Relaxed structures from a DFT study of interstitial Na at the Te core of the Frank partial of interstitial type in CdTe (F-43m)

They can include metastable forms and reference structures, such as a clean host or a free molecule. Learned potentials proposed many of the starting structures, and made any amorphous part.

The defect in the dipole's cell (Cd312NaTe312, charge +1), relaxed in r2SCAN:
625
Lattice="24.1519 -24.6526 0.0031 23.9229 24.6526 -0.1369 0 0 18.5481" pbc="T T T"
Cd 41.662 2.277 -0.104
Te 33.544 3.313 -0.058
Cd 35.86 5.039 -0.052
Te 28.043 7.081 -0.078
Te 19.878 7.154 -0.058
Cd 22.606 8.018 -0.066
Cd 30.721 8.091 -0.1
Cd 38.488 9.267 -0.132
Te 22.677 10.868 -0.086
Te 30.76 10.966 -0.112
Cd 25.372 11.787 -0.098
Cd 17.402 12.194 -0.068
Cd 33.291 12.301 -0.128
Cd 28.071 15.608 -0.121
Te 27.935 -15.63 -0.035
Cd 30.612 -14.75 -0.036
Te 14.687 -12.54 0.015
Te 30.629 -11.938 -0.034
Te 22.634 -11.825 -0.024
Cd 17.247 -11.264 0
Cd 33.4 -11.337 -0.04
Cd 25.303 -10.851 -0.033
Te 9.49 -9.507 0.006
Te 33.355 -8.489 -0.032
Te 17.353 -8.41 0.013
Cd 12.047 -8.233 0.032
Te 25.335 -8.012 -0.028
Cd 36.131 -7.936 -0.013
Cd 19.931 -7.165 -0.012
Cd 28.038 -7.106 -0.031
Cd 6.745 -5.142 0.02
Te 36.08 -5.062 0.03
Te 19.949 -4.298 -0.002
Te 28.095 -4.258 -0.024
Cd 30.837 -3.426 -0.018
Cd 22.633 -3.307 -0.017
Te 6.714 -2.314 0.029
Cd 4.046 -1.396 0.003
Te 30.85 -0.542 0.013
Te 22.599 -0.449 -0.023
Cd 17.055 0.422 -0.044
Cd 33.578 0.35 -0.007
Cd 25.328 0.458 -0.018
Te 25.304 3.31 -0.046
Te 17.01 3.389 -0.03
Cd 28.031 4.224 -0.047
Cd 19.764 4.276 -0.042
Te 11.857 8.46 -0.022
Cd 14.69 8.791 -0.03
Te 14.619 11.65 -0.037
Te 12.189 -5.386 0.056
Cd 11.912 5.672 0.149
Na 11.429 0.301 0.283
Cd 37.744 1.982 1.088
Cd 40.498 -1.371 2.01
Te 43.119 -2.34 2.115
Cd 45.512 2.393 2.128
Te 40.235 -5.802 2.188
Cd 42.985 -5.145 2.173
Te 7.974 1.417 2.202
Te 40.357 1.412 2.206
Te 12.871 4.041 2.173
Te 37.404 4.514 2.245
Cd 15.658 4.594 2.248
Cd 39.966 5.758 2.155
Te 32.105 7.173 2.218
Cd 26.671 8.008 2.241
Cd 34.562 8.669 2.167
Te 26.727 10.858 2.22
Te 18.634 11.076 2.248
Te 34.687 11.518 2.191
Cd 21.366 11.864 2.231
Cd 29.394 11.873 2.207
Te 21.4 14.699 2.207
Te 29.448 14.73 2.195
Cd 24.091 15.594 2.199
Cd 32.032 15.931 2.197
Cd 16.08 16.037 2.222
Te 24.094 18.427 2.175
Cd 26.745 19.396 2.183
Cd 24.118 23.224 2.153
Te 24.226 -23.258 2.268
Te 21.398 -19.445 2.294
Cd 24.017 -18.422 2.286
Te 16.015 -16.077 2.314
Te 31.93 -15.723 2.274
Te 23.966 -15.597 2.289
Cd 18.609 -14.909 2.302
Cd 26.621 -14.637 2.276
Te 34.69 -12.368 2.291
Te 18.656 -12.073 2.309
Cd 13.291 -11.78 2.339
Te 26.633 -11.809 2.286
Cd 21.266 -10.928 2.296
Cd 29.329 -10.926 2.282
Te 37.421 -9.038 2.3
Te 21.307 -8.079 2.301
Te 29.358 -8.094 2.288
Cd 15.931 -7.54 2.293
Cd 32.11 -7.356 2.281
Cd 23.979 -7.084 2.294
Te 8.196 -5.881 2.324
Te 15.968 -4.659 2.267
Te 32.135 -4.491 2.299
Te 24.019 -4.233 2.293
Cd 18.542 -3.382 2.307
Cd 26.729 -3.317 2.296
Te 2.835 -2.417 2.321
Cd 8.09 -1.425 2.297
Cd 13.976 -1.243 2.302
Te 18.463 -0.488 2.29
Te 26.738 -0.463 2.296
Cd 29.468 0.432 2.327
Cd 21.19 0.477 2.288
Cd 5.268 2.368 2.264
Te 21.158 3.337 2.279
Te 29.435 3.296 2.273
Cd 23.905 4.224 2.275
Cd 32.136 4.271 2.255
Te 5.073 5.19 2.261
Cd 7.7 6.138 2.265
Te 23.964 7.075 2.254
Te 15.832 7.504 2.27
Cd 18.59 8.221 2.258
Cd 10.56 9.46 2.316
Cd 13.339 12.756 2.285
Te 13.427 -8.932 2.373
Cd 10.779 -4.673 2.374
Cd 34.918 -3.817 2.365
Te 34.885 -0.881 2.354
Te 10.94 -1.805 2.508
Cd 37.063 0.027 4.004
Te 39.048 -2.042 4.335
Cd 44.387 -1.414 4.444
Cd 11.793 5.467 4.361
Cd 38.908 -4.826 4.505
Te 44.303 1.393 4.456
Te 41.396 5.075 4.483
Te 35.965 7.902 4.483
Cd 30.723 8.093 4.536
Cd 38.495 9.253 4.497
Te 22.675 10.863 4.547
Te 30.761 10.968 4.525
Cd 25.37 11.788 4.536
Cd 33.294 12.301 4.512
Te 25.416 14.631 4.515
Te 17.365 15 4.541
Cd 28.078 15.615 4.513
Cd 20.11 15.705 4.524
Te 20.121 18.523 4.492
Te 28.087 18.458 4.495
Cd 22.801 19.41 4.495
Te 22.864 22.239 4.468
Cd 25.467 -22.236 4.569
Te 25.31 -19.412 4.597
Cd 20.082 -18.524 4.619
Cd 27.946 -18.444 4.58
Te 20.011 -15.711 4.621
Te 27.925 -15.626 4.59
Cd 22.638 -14.654 4.611
Cd 30.601 -14.748 4.578
Te 14.703 -12.554 4.64
Te 30.627 -11.935 4.597
Te 22.633 -11.821 4.617
Cd 33.39 -11.303 4.599
Cd 17.248 -11.241 4.614
Cd 25.303 -10.851 4.608
Te 33.353 -8.464 4.604
Te 17.334 -8.386 4.605
Te 25.337 -8.011 4.613
Cd 36.134 -7.931 4.624
Cd 19.926 -7.176 4.616
Cd 28.04 -7.106 4.61
Cd 6.775 -5.124 4.642
Te 19.956 -4.309 4.6
Te 28.094 -4.257 4.616
Cd 30.838 -3.429 4.618
Cd 22.636 -3.307 4.606
Te 6.809 -2.291 4.633
Cd 4.124 -1.408 4.618
Te 22.612 -0.45 4.595
Cd 33.575 0.351 4.632
Cd 25.338 0.457 4.609
Te 3.959 1.412 4.553
Cd 41.648 2.276 4.555
Cd 8.989 2.397 4.638
Te 25.311 3.309 4.593
Te 33.544 3.313 4.577
Te 16.972 3.382 4.575
Cd 28.037 4.225 4.591
Cd 19.738 4.267 4.591
Cd 35.857 5.046 4.582
Te 8.986 5.182 4.577
Te 19.863 7.145 4.58
Te 28.046 7.082 4.558
Cd 22.594 8.012 4.57
Te 11.85 8.307 4.581
Cd 14.655 8.755 4.574
Te 14.596 11.615 4.6
Cd 17.377 12.17 4.563
Te 9.496 -9.505 4.657
Cd 12.019 -8.156 4.689
Te 36.082 -5.056 4.668
Cd 14.689 -4.029 4.72
Te 30.849 -0.544 4.652
Cd 17.156 0.447 4.66
Te 12.117 -5.312 4.766
Te 14.652 -1.141 4.905
Te 11.737 1.766 4.952
Cd 11.629 -1.076 5.134
Cd 37.727 1.99 5.677
Cd 40.484 -1.371 6.653
Te 40.228 -5.8 6.823
Cd 42.978 -5.144 6.81
Te 43.105 -2.339 6.759
Te 40.32 1.41 6.849
Cd 45.549 2.388 6.766
Cd 39.955 5.762 6.795
Cd 34.562 8.659 6.806
Te 34.687 11.505 6.826
Cd 29.392 11.871 6.843
Te 21.406 14.7 6.84
Te 29.441 14.726 6.833
Cd 24.097 15.594 6.833
Cd 32.02 15.934 6.839
Te 24.108 18.428 6.808
Cd 26.762 19.399 6.814
Cd 24.143 23.236 6.77
Te 24.269 -23.244 6.909
Te 21.405 -19.449 6.931
Te 29.218 -19.4 6.913
Cd 24.021 -18.422 6.915
Te 31.911 -15.702 6.898
Te 23.973 -15.597 6.927
Cd 18.601 -14.896 6.932
Cd 26.632 -14.642 6.917
Te 34.69 -12.374 6.898
Te 18.643 -12.059 6.936
Te 26.636 -11.812 6.924
Cd 21.258 -10.925 6.936
Cd 29.333 -10.932 6.92
Te 37.419 -9.038 6.935
Te 21.299 -8.074 6.936
Te 29.362 -8.097 6.927
Cd 32.111 -7.346 6.926
Cd 23.973 -7.08 6.929
Te 32.141 -4.482 6.938
Te 24.008 -4.229 6.93
Cd 18.614 -3.386 6.933
Cd 26.72 -3.316 6.933
Te 2.859 -2.414 6.925
Te 18.562 -0.503 6.947
Te 26.731 -0.462 6.936
Cd 21.253 0.485 6.928
Te 7.686 1.384 6.863
Cd 5.081 2.448 6.91
Te 21.162 3.343 6.907
Te 29.436 3.293 6.911
Cd 23.904 4.23 6.907
Cd 32.137 4.268 6.892
Te 37.398 4.506 6.878
Cd 7.719 6.162 6.896
Te 23.965 7.079 6.886
Te 32.103 7.17 6.854
Te 15.821 7.519 6.91
Cd 26.673 8.01 6.875
Cd 18.598 8.231 6.899
Cd 10.537 9.441 6.852
Te 26.724 10.859 6.855
Te 18.637 11.083 6.882
Cd 21.372 11.864 6.865
Cd 13.337 12.757 6.922
Cd 16.078 16.039 6.856
Te 16.01 -16.073 6.955
Cd 13.295 -11.808 6.956
Te 13.441 -8.969 6.974
Cd 15.978 -7.654 6.974
Te 8.162 -5.886 6.976
Te 16.116 -4.797 6.996
Cd 34.924 -3.803 7.001
Cd 8.088 -1.432 6.987
Te 34.905 -0.866 6.989
Cd 29.462 0.429 6.965
Cd 15.923 4.576 6.966
Te 12.992 4.761 7.033
Cd 10.68 -4.554 7.108
Te 10.762 -1.783 7.609
Te 12.051 2.189 7.656
Cd 37.066 0.037 8.673
Te 14.534 -0.909 8.881
Cd 9.234 2.537 8.851
Te 39.044 -2.044 8.981
Cd 38.908 -4.829 9.145
Cd 44.401 -1.415 9.074
Te 44.302 1.393 9.079
Te 41.398 5.077 9.115
Te 35.966 7.895 9.122
Cd 38.49 9.258 9.14
Cd 33.295 12.297 9.146
Te 20.133 18.54 9.125
Te 28.071 18.452 9.14
Cd 22.814 19.422 9.122
Te 22.882 22.249 9.088
Te 25.3 -19.401 9.239
Cd 20.083 -18.517 9.248
Cd 27.934 -18.429 9.235
Te 27.935 -15.613 9.24
Cd 30.622 -14.752 9.238
Cd 22.636 -14.656 9.245
Te 30.631 -11.939 9.238
Cd 33.397 -11.325 9.221
Cd 25.303 -10.851 9.243
Te 33.355 -8.478 9.238
Te 25.334 -8.01 9.247
Cd 28.037 -7.105 9.243
Te 28.093 -4.257 9.25
Cd 14.659 -3.761 9.187
Te 3.932 1.419 9.246
Cd 41.648 2.279 9.174
Te 25.311 3.311 9.226
Te 33.543 3.311 9.215
Cd 28.037 4.226 9.226
Cd 19.758 4.266 9.235
Cd 35.859 5.036 9.22
Te 9.072 5.282 9.2
Te 19.872 7.146 9.214
Te 28.046 7.082 9.194
Cd 22.599 8.016 9.203
Cd 30.723 8.092 9.173
Te 11.86 8.639 9.247
Cd 14.707 8.812 9.24
Te 22.676 10.866 9.185
Te 30.762 10.966 9.161
Te 14.645 11.677 9.234
Cd 25.371 11.787 9.173
Cd 17.425 12.211 9.203
Te 25.412 14.63 9.154
Te 17.387 15.036 9.176
Cd 28.073 15.612 9.151
Cd 20.134 15.724 9.158
Cd 25.451 -22.223 9.255
Te 20.006 -15.704 9.251
Te 14.69 -12.551 9.284
Te 22.633 -11.822 9.251
Cd 17.255 -11.287 9.275
Te 9.506 -9.513 9.283
Te 17.37 -8.438 9.29
Cd 12.054 -8.208 9.299
Cd 36.132 -7.929 9.259
Cd 19.937 -7.168 9.262
Te 12.237 -5.377 9.319
Cd 6.754 -5.121 9.297
Te 36.08 -5.056 9.302
Te 19.963 -4.303 9.272
Cd 30.837 -3.428 9.256
Cd 22.641 -3.308 9.257
Te 6.714 -2.298 9.296
Cd 4.053 -1.399 9.265
Te 22.618 -0.45 9.257
Te 30.85 -0.543 9.287
Cd 17.056 0.327 9.26
Cd 33.578 0.349 9.266
Cd 25.342 0.459 9.259
Te 17.027 3.34 9.276
Cd 11.835 5.896 9.47
Cd 37.738 1.983 10.361
Cd 40.497 -1.369 11.287
Te 8.089 1.56 11.317
Cd 42.988 -5.139 11.447
Te 43.119 -2.334 11.393
Cd 13.69 -1.047 11.435
Cd 45.499 2.398 11.408
Te 12.886 4.196 11.38
Cd 39.963 5.758 11.432
Cd 34.563 8.662 11.441
Te 24.095 18.431 11.447
Cd 24.114 23.228 11.422
Te 31.931 -15.74 11.545
Te 40.237 -5.792 11.461
Te 16.008 -4.696 11.53
Cd 8.081 -1.24 11.504
Te 40.349 1.414 11.487
Cd 5.381 2.394 11.452
Te 21.173 3.338 11.55
Te 29.436 3.295 11.548
Cd 23.914 4.228 11.547
Cd 32.137 4.269 11.529
Te 37.401 4.515 11.52
Cd 15.677 4.641 11.502
Te 5.064 5.205 11.535
Cd 7.702 6.107 11.531
Te 23.968 7.079 11.521
Te 32.104 7.171 11.491
Te 15.858 7.551 11.542
Cd 26.674 8.011 11.512
Cd 18.615 8.245 11.533
Te 26.728 10.86 11.491
Te 18.653 11.098 11.522
Te 34.689 11.51 11.464
Cd 21.384 11.875 11.506
Cd 29.395 11.873 11.479
Cd 13.346 12.773 11.55
Te 21.409 14.709 11.48
Te 29.449 14.729 11.467
Cd 24.1 15.599 11.472
Cd 32.034 15.924 11.465
Cd 16.087 16.049 11.494
Cd 26.744 19.401 11.451
Te 24.21 -23.255 11.551
Te 21.397 -19.439 11.569
Cd 24.018 -18.419 11.561
Te 16.014 -16.077 11.592
Te 23.967 -15.594 11.565
Cd 18.609 -14.913 11.581
Cd 26.623 -14.635 11.556
Te 34.688 -12.31 11.571
Te 18.658 -12.078 11.593
Cd 13.293 -11.79 11.607
Te 26.635 -11.806 11.563
Cd 21.265 -10.928 11.573
Cd 29.333 -10.926 11.555
Te 37.428 -9.022 11.571
Te 13.437 -8.948 11.631
Te 21.307 -8.078 11.58
Te 29.359 -8.093 11.562
Cd 15.944 -7.559 11.563
Cd 32.112 -7.357 11.558
Cd 23.979 -7.083 11.571
Te 8.213 -5.895 11.585
Cd 10.79 -4.667 11.622
Te 32.136 -4.491 11.574
Te 24.02 -4.233 11.573
Cd 34.918 -3.813 11.639
Cd 18.556 -3.392 11.587
Cd 26.73 -3.317 11.572
Te 2.827 -2.415 11.584
Te 34.887 -0.878 11.629
Te 18.497 -0.503 11.587
Te 26.741 -0.463 11.577
Cd 29.471 0.431 11.604
Cd 21.206 0.478 11.566
Cd 10.535 9.528 11.607
Te 10.878 -1.831 11.67
Cd 37.064 0.027 13.283
Cd 11.793 5.578 13.549
Te 39.049 -2.041 13.613
Cd 44.391 -1.413 13.722
Te 4.002 1.426 13.741
Te 44.299 1.394 13.737
Te 22.868 22.245 13.745
Cd 25.504 -22.236 13.823
Cd 30.608 -14.749 13.84
Cd 38.91 -4.825 13.781
Te 6.813 -2.257 13.825
Cd 41.644 2.277 13.835
Cd 9.038 2.422 13.825
Te 16.983 3.394 13.822
Te 41.396 5.076 13.759
Te 28.046 7.082 13.831
Te 19.882 7.153 13.85
Te 35.964 7.903 13.76
Cd 22.609 8.018 13.841
Cd 30.723 8.091 13.81
Cd 14.682 8.794 13.846
Cd 38.493 9.255 13.774
Te 22.687 10.87 13.823
Te 30.761 10.966 13.798
Cd 25.381 11.795 13.81
Cd 17.395 12.193 13.833
Cd 33.296 12.296 13.784
Te 25.424 14.639 13.789
Te 17.375 15.021 13.814
Cd 28.084 15.627 13.782
Cd 20.121 15.716 13.797
Te 20.126 18.534 13.766
Te 28.094 18.47 13.761
Cd 22.807 19.417 13.767
Te 25.313 -19.412 13.871
Cd 20.083 -18.524 13.896
Cd 27.948 -18.446 13.859
Te 20.011 -15.712 13.901
Te 27.931 -15.627 13.869
Cd 22.637 -14.654 13.887
Te 14.701 -12.552 13.917
Te 30.629 -11.935 13.872
Te 22.634 -11.821 13.894
Cd 33.39 -11.298 13.899
Cd 17.246 -11.24 13.896
Cd 25.304 -10.851 13.885
Te 9.5 -9.512 13.925
Te 33.354 -8.459 13.887
Te 17.334 -8.387 13.891
Cd 12.032 -8.175 13.945
Te 25.338 -8.011 13.89
Cd 36.136 -7.928 13.897
Cd 19.925 -7.176 13.896
Cd 28.042 -7.106 13.885
Cd 6.777 -5.093 13.865
Te 36.083 -5.053 13.942
Te 19.957 -4.31 13.893
Te 28.095 -4.258 13.893
Cd 14.697 -3.973 13.921
Cd 30.839 -3.43 13.894
Cd 22.636 -3.307 13.886
Cd 4.123 -1.394 13.87
Te 22.61 -0.45 13.883
Te 30.85 -0.545 13.928
Cd 17.095 0.438 13.901
Cd 33.576 0.351 13.909
Cd 25.336 0.458 13.889
Te 11.754 1.675 13.867
Te 25.312 3.31 13.868
Te 33.544 3.313 13.853
Cd 28.038 4.225 13.865
Cd 19.743 4.271 13.851
Cd 35.856 5.046 13.859
Te 9.006 5.206 13.86
Te 11.864 8.388 13.854
Te 14.611 11.651 13.869
Te 12.15 -5.335 14.004
Te 14.601 -1.116 14.022
Cd 11.547 -1.14 14.284
Cd 37.724 1.991 14.958
Cd 40.486 -1.372 15.931
Te 43.107 -2.34 16.036
Cd 45.572 2.384 16.035
Cd 24.157 23.235 16.044
Te 40.229 -5.8 16.099
Cd 42.979 -5.144 16.087
Te 7.737 1.363 16.064
Te 40.318 1.409 16.129
Cd 5.097 2.4 16.116
Cd 39.956 5.765 16.071
Cd 7.695 6.186 16.146
Te 32.102 7.171 16.13
Cd 26.674 8.008 16.15
Cd 34.561 8.661 16.082
Te 26.724 10.857 16.131
Te 34.687 11.508 16.103
Cd 21.396 11.888 16.139
Cd 29.391 11.866 16.116
Te 21.417 14.72 16.115
Te 29.432 14.721 16.105
Cd 24.11 15.607 16.106
Cd 32.01 15.921 16.096
Cd 16.078 16.039 16.132
Te 24.118 18.439 16.081
Cd 26.771 19.412 16.079
Te 24.297 -23.244 16.166
Te 21.409 -19.454 16.206
Cd 24.024 -18.425 16.189
Te 16.008 -16.069 16.233
Te 31.916 -15.687 16.175
Te 23.975 -15.6 16.201
Cd 18.599 -14.892 16.211
Cd 26.634 -14.645 16.193
Te 34.695 -12.392 16.191
Te 18.641 -12.055 16.218
Cd 13.295 -11.803 16.233
Te 26.637 -11.815 16.2
Cd 21.257 -10.925 16.211
Cd 29.332 -10.933 16.193
Te 37.419 -9.037 16.21
Te 21.298 -8.075 16.216
Te 29.363 -8.098 16.202
Cd 15.966 -7.618 16.24
Cd 32.112 -7.346 16.208
Cd 23.972 -7.08 16.205
Te 8.119 -5.897 16.224
Te 16.081 -4.753 16.243
Te 32.142 -4.483 16.215
Te 24.008 -4.229 16.209
Cd 18.599 -3.374 16.213
Cd 26.72 -3.316 16.209
Te 2.881 -2.4 16.193
Cd 8.011 -1.481 16.228
Te 18.514 -0.49 16.209
Te 26.73 -0.463 16.214
Cd 29.461 0.429 16.24
Cd 21.221 0.486 16.199
Te 21.155 3.345 16.178
Te 29.434 3.294 16.187
Cd 23.901 4.228 16.18
Cd 32.136 4.269 16.168
Te 37.399 4.509 16.154
Cd 15.983 4.679 16.175
Te 13.071 4.807 16.163
Te 5.068 5.218 16.183
Te 23.967 7.078 16.162
Te 15.884 7.601 16.18
Cd 18.655 8.279 16.167
Cd 10.555 9.421 16.171
Te 18.66 11.123 16.155
Cd 13.338 12.759 16.195
Te 13.44 -8.96 16.251
Cd 10.677 -4.69 16.326
Cd 34.925 -3.805 16.277
Te 34.905 -0.868 16.265
Te 12.649 2.078 16.411
Te 10.703 -1.89 16.755
Cd 37.065 0.036 17.95
Te 14.492 -0.89 18.234
Te 39.041 -2.048 18.256
Cd 44.409 -1.418 18.349
Te 44.317 1.391 18.345
Cd 8.469 2.673 18.331
Cd 38.907 -4.833 18.422
Cd 14.6 -3.812 18.438
Te 41.402 5.075 18.388
Te 35.966 7.899 18.398
Te 25.41 14.63 18.43
Cd 20.124 15.717 18.434
Te 28.06 18.448 18.412
Te 20.132 18.534 18.4
Cd 22.815 19.419 18.396
Te 22.892 22.248 18.361
Cd 25.471 -22.232 18.517
Te 25.301 -19.41 18.514
Cd 20.086 -18.519 18.521
Cd 27.936 -18.448 18.507
Te 20.007 -15.707 18.524
Cd 22.636 -14.658 18.517
Te 3.965 1.424 18.499
Te 9.074 5.309 18.464
Te 17.377 15.022 18.452
